Computed values

| formula | space group | theory | surface energy σ [J/m²] |
|---|---|---|---|
| (010)-oriented Cu3AsSe4 surface | Pmn21, orthorhombic | r²SCAN | 0.2 |